Calculated properties

Q: What does MACE-MPA-0 (machine-learned potential) give for ordered Zr1.5Ti0.5MoN3 (C2/m)?
A: The mean atomic volume is 11 Å^3/atom.

Q: What does HSE06 give for CFSr (C2/m)?
A: The calculated band gap is 5.0 eV.

Q: What does MACE-MPA-0 (machine-learned potential) give for Co5Ir2 (C2/m)?
A: The K_0 is 228 GPa.

Task: estimate the rVV10 result for a neutral Te interstitial in ClSbTe (P3m1) (relative to the pure elements, supercell of 27 atoms) (remark: doubtful).
Answer: formation enthalpy 2.1 eV

Q: What does LDA give for Ca3IrPdSr2 (P-1) (remark: doubtful: it includes the strain energy of another functional's geometry)?
A: The enthalpy of formation is -0.3 eV atom⁻¹.

Q: What does rev-vdW-DF2 give for Cl substituting for Se in AgCuCdSnSe4 (I-4) (1 in 20) (remark: doubtful: it includes the strain energy of another functional's geometry)?
A: The substitution energy is -0.4 eV.

Task: estimate the PBEsol result for an InPt2Sr2(100) slab (C2/c) (5.0 Å thick layer) (remark: doubtful).
Answer: average DOS within approximately ±0.2 eV of the Fermi level 0.589 states/eV per atom

Q: What does BEEF-vdW give for a substitutional Br impurity at the Te site in Te2Zr3 (I4/mmm) (1 out of 10)?
A: The substitution energy is 0.0 eV.

Q: What does HSE06 give for the (100) surface of BaYNO (Pca21) (10.7 Å film)?
A: The surface formation energy is 0.8 J m-2.

Task: estimate the optPBE-vdW result for a nanosheet of Hf2Te6Ti (C2/m) (1-layer) (remark: doubtful: it includes the strain energy of another functional's geometry).
Answer: enthalpy of formation -0.7 eV atom⁻¹

Task: estimate the r2SCAN+SOC result for a substitutional N impurity at the C site in γ-CMo (P-6m2) (1 out of 18).
Answer: average DOS within approximately ±0.4 eV of the Fermi level 0.188 states/eV per atom

Task: estimate the MACE-MPA-0 (machine-learned potential) result for Hf2VMo3Si3 (Amm2).
Answer: K_0 212 GPa

Q: What does PBEsol give for In3Sn4 (I4/mmm)?
A: The unit cell dimension a is 3.532 angstrom and the lattice parameter c is 29.28 angstrom.

Task: estimate the N12 result for a substitutional W impurity at the Al site (next to 1 N) in Al6C3N2 (R-3m) (1 out of 24) (remark: doubtful).
Answer: total spin moment m_s of the cell 0.307 Bohr magnetons and maximum spin magnetic moment on a single atom 0.058 Bohr magnetons

Task: estimate the HSE06 result for a substitutional Cd impurity at the In site (site 1 of 4) in As2In4NP (Pm) (1 out of 16).
Answer: substitution energy 1.1 eV

Task: estimate the r2SCAN+rVV10 result for a substitutional Bi impurity at the Te site (site 5 of 6) in ordered W0.25Mo0.75S0.5Te1.5 (P3m1) (1 out of 18).
Answer: calculated occupied-unoccupied gap 0.000 eV

Task: estimate the HSE12s result for a neutral missing S atom (site 4 of 5) in a sheet of ordered W0.6Mo0.4S2 (supercell size: 30 atoms).
Answer: ionization potential (IP) 6.1 eV

Q: What does PBEsol give for ordered Mg4SnSe2.5S0.5Te2 (Pm)?
A: The enthalpy of formation is -0.9 eV atom⁻¹.

Task: estimate the r²SCAN result for ordered Hf0.5Zr1.5S3 (C2/m).
Answer: unit cell dimension a 6.263 angstrom, b-axis lattice constant 10.83 angstrom and lattice parameter c 6.328 angstrom

Q: What does PBEsol give for Hf2MoRu (P4/mmm)?
A: The elastic constant C13 is 126.0 GPa, the elastic constant C33 is 314.7 GPa, the elastic constant C44 is 81.72 GPa, the Hill-averaged Poisson ratio is 0.311, the longitudinal acoustic velocity (polycrystalline average) is 4.758 km/s and the v_t (polycrystal) is 2.489 km/s.

Task: estimate the rev-vdW-DF2 result for an AlNaSe2(110) slab (I-42d) (9.4 Å thick layer).
Answer: ionization potential (IP) 5.7 eV

Q: What does LDA give for a substitutional Ge impurity at the Si site in CuSiY (P63/mmc) (1 out of 8)?
A: The average DOS within approximately ±0.4 eV of the Fermi level is 0.465 states/eV per atom.

Q: What does PBEsol give for As2GeHf6 (P-62m)?
A: The K_0 is 146 GPa.

Q: What does PBEsol give for a Cs2NiRh2S4(110) slab (Fmmm) (10.1 Å thick layer)?
A: The maximum spin magnetic moment on a single atom is 0.000 Bohr magnetons.